First-principles data

compound, symmetry, method, density [g/cc], crystal binding energy relative to isolated atoms [eV per atom], measured
CuSbS2, No. 62, DFT-r2SCAN, 4.64, 3.36, density = 4.95 g/cm³ (chalcostibite)